First-principles data

r²SCAN run on Zn2GeSiAs4 [I-42m], at 300 K finished: intragrain lattice thermal conductivity along a for a grain size of 100 nm = 9.5 W m-1 K-1, lattice thermal conductivity along the b axis within a single 100 nm grain = 9.5 W m-1 K-1, κ_L ∥ c (within one 100 nm grain) = 6.7 W m-1 K-1
r²SCAN run on HfS2 (hafnium sulfide) [Fd-3m] finished: mean LO phonon frequency ω_LO = 34 meV
r2SCAN with spin–orbit coupling run on H3 K1 N1 O3 P1 [P21/c], conduction electrons finished: Seebeck coefficient at 300 K and a carrier concentration of 1e+18 cm⁻³ = -419 uV/K, Seebeck coefficient at 300 K and a carrier concentration of 1e+19 cm⁻³ = -227 uV/K, Seebeck coefficient at 300 K and a carrier concentration of 1e+20 cm⁻³ = -76 uV/K
r²SCAN run on Ge1 N3 P1 [P21] (remark: signs depend on the cell's orientation) finished: piezoelectric modulus e14 = 0.06 C/m2, piezoelectric modulus e16 = -0.04 C/m2, piezoelectric modulus e21 = -0.17 C/m2, piezoelectric modulus e22 = -0.05 C/m2, piezoelectric modulus e23 = 0.28 C/m2, piezoelectric modulus e25 = -0.04 C/m2
r²SCAN run on As1 Ga1 S1 Zn1 [R3m], for T = 600 K finished: intragrain lattice thermal conductivity along a for a grain size of 100 nm = 4.9 W m-1 K-1, lattice thermal conductivity along the b axis within a single 100 nm grain = 4.9 W m-1 K-1, κ_L ∥ c (within one 100 nm grain) = 4.6 W m-1 K-1
r2SCAN+rVV10 run on AlSe (aluminum selenide) [P63/mmc] finished: calculated direct gap E_g^dir = 2.65 eV
r²SCAN run on Bi3Ga5O12 [Ia-3d] finished: wavenumber ν̃ of the most intense IR line = 332 1/cm, integrated intensity of the strongest infrared absorption band = 3168 km/mol, total integrated IR intensity = 17303 km/mol, ω_LO,max = 671 1/cm
HSE06 with spin–orbit coupling run on Ca3SiO [Imma] finished: Seebeck tensor component S_cc at 300 K without doping = -132 uV/K, Seebeck tensor component S_cc at 600 K without doping = 10 uV/K, Seebeck tensor component S_cc at 900 K without doping = 36 uV/K
HSE06 with spin–orbit coupling run on MgGa2SnAs4 [I-42m], electrons finished: (S²σ/τ)_max at T = 300 K = 3.7 ×10¹⁰ W/(m K² s), (S²σ/τ)_max at T = 600 K = 14 ×10¹⁰ W/(m K² s), (S²σ/τ)_max at T = 900 K = 31 ×10¹⁰ W/(m K² s)
r²SCAN run on Ba5 Cl1 O15 Re3 [P63cm] finished: mean phonon frequency ⟨ω⟩ for Ba atoms = 96 1/cm, mean phonon frequency ⟨ω⟩ for Re atoms = 202 1/cm, mean phonon frequency ⟨ω⟩ for O atoms = 440 1/cm, mean phonon frequency ⟨ω⟩ for Cl atoms = 108 1/cm
HSE06 with spin–orbit coupling run on BaLaAuS3 [Cmcm], holes finished: Seebeck coefficient at 300 K and a carrier concentration of 1e+18 cm⁻³ = 489 uV/K, Seebeck coefficient at 300 K and a carrier concentration of 1e+19 cm⁻³ = 296 uV/K, Seebeck coefficient at 300 K and a carrier concentration of 1e+20 cm⁻³ = 139 uV/K, Seebeck coefficient at 300 K and a carrier concentration of 1e+21 cm⁻³ = 67 uV/K
r2SCAN+U run on NiHfF6 (nickel hafnium fluoride) [R-3], for T = 300 K finished: frequency at which the normalised accumulated lattice thermal conductivity for 100 nm crystallites reaches 50% = 65 1/cm, frequency at which the normalised accumulated lattice thermal conductivity for 100 nm crystallites reaches 90% = 194 1/cm
r²SCAN run on GdBiO4 [P21/c], at 600 K finished: lattice thermal conductivity = 1.7 W m-1 K-1, isotopically pure lattice thermal conductivity = 1.7 W m-1 K-1, lattice thermal conductivity of a polycrystal with 100 nm grains = 1.5 W m-1 K-1, lattice contribution to the thermal diffusivity = 0.59 mm²/s, volumetric heat capacity at constant volume = 2.83 MJ/(m³ K), heat-capacity-weighted anharmonic phonon linewidth as a percentage of frequency = 5.2
r2SCAN+U run on Fe5O8 [C2/m], at 600 K finished: median mean free path Λ of thermal energy carriers = 11 nm, median v_g of heat-carrying phonons = 3.4 km s⁻¹, κ-weighted median phonon relaxation time = 2.7 ps
r2SCAN+rVV10 and r2SCAN run on Ag1 P1 Se2 [P212121] finished: largest thickness-shear coupling k² = 0.3 %, largest effective e_31 of a substrate-clamped film = 0.04 C/m2, highest piezoelectric harvester figure of merit = 0.03 GPa
r2SCAN+U run on beta-NaFeO2 finished: phonon contribution to the Helmholtz free energy (T = 50 K) = 61 meV atom⁻¹, phonon contribution to the Helmholtz free energy (T = 100 K) = 59 meV atom⁻¹, phonon contribution to the Helmholtz free energy (T = 200 K) = 49 meV atom⁻¹, phonon contribution to the Helmholtz free energy (T = 298 K) = 31 meV atom⁻¹, phonon contribution to the Helmholtz free energy (T = 600 K) = -62 meV atom⁻¹, phonon contribution to the Helmholtz free energy (T = 1000 K) = -241 meV atom⁻¹
r2SCAN with spin–orbit coupling run on SrGa2O4 (strontium gallium oxide) [P21/c], hole carriers (remark: The holes are so heavy that they may hop rather than move in bands, which the calculation assumes) finished: (S²σ/τ)_max at T = 300 K = 0.84 ×10¹⁰ W/(m K² s), (S²σ/τ)_max at T = 600 K = 0.46 ×10¹⁰ W/(m K² s), (S²σ/τ)_max at T = 900 K = 0.45 ×10¹⁰ W/(m K² s)
HSE06 with spin–orbit coupling run on SrP (strontium phosphide) [P-62m], hole carriers finished: Seebeck coefficient at 300 K and a carrier concentration of 1e+18 cm⁻³ = 472 uV/K, Seebeck coefficient at 300 K and a carrier concentration of 1e+19 cm⁻³ = 281 uV/K, Seebeck coefficient at 300 K and a carrier concentration of 1e+20 cm⁻³ = 122 uV/K, Seebeck coefficient at 300 K and a carrier concentration of 1e+21 cm⁻³ = 33 uV/K
r²SCAN run on In2 S2 Te1 [I41md], S 2p core electrons, reference: 2H-TaS2, in space group 194 finished: VBM-referenced binding energy (BE) = 160.90 eV, binding energy shift ΔE_B = 0.09 eV, core-level binding energy shift due to initial-state effects = -0.40 eV, final-state relaxation component of ΔBE = 0.50 eV
r2SCAN+rVV10 run on Cs2GeS4 [C2/m] finished: rms atomic displacement of cesium per Cartesian direction at 298 K = 0.158 Å, rms atomic displacement of germanium per Cartesian direction at 298 K = 0.128 Å, rms atomic displacement of sulfur per Cartesian direction at 298 K = 0.147 Å
r2SCAN+rVV10 run on AgCuZnSnSe4 [I-4] finished: phonon contribution to the Helmholtz free energy (T = 50 K) = 24 meV atom⁻¹, phonon contribution to the Helmholtz free energy (T = 100 K) = 18 meV atom⁻¹, phonon contribution to the Helmholtz free energy (T = 200 K) = -8 meV atom⁻¹, phonon contribution to the Helmholtz free energy (T = 298 K) = -44 meV atom⁻¹, phonon contribution to the Helmholtz free energy (T = 600 K) = -200 meV atom⁻¹, phonon contribution to the Helmholtz free energy (T = 1000 K) = -467 meV atom⁻¹
r2SCAN with spin–orbit coupling run on ordered Cd0.5Zn0.5Se [Cm], hole carriers finished: maximum S²σ/τ at 600 K for abs(S) ≥ 100 μV/K = 23 ×10¹⁰ W/(m K² s)
r2SCAN with spin–orbit coupling run on Ta2Ru3Sn2 intermetallic [R3m] (remark: The undoped crystal's own electrons and holes change the coefficient by 10 μV/K or more up to 10¹⁹ per cm³ at 600 K and up to 10¹⁹ at 900 K, and the second set's often at heavier doping and lower temperature too. Those values hang on the gap, and on giving electrons and holes the same relaxation time. HSE06 gives these bands a gap of 0.84 eV) finished: Seebeck coefficient S (undoped, DOS scattering, 300 K) = -407 uV/K, Seebeck coefficient S (undoped, DOS scattering, 600 K) = -277 uV/K, Seebeck coefficient S (undoped, DOS scattering, 900 K) = -162 uV/K
r2SCAN+rVV10 run on Cs3Cu2Br5 (cesium copper bromide) [Pnma] finished: average on-site force constant of Cs = 27 N/m, average on-site force constant of Cu = 66 N/m, average on-site force constant of Br = 51 N/m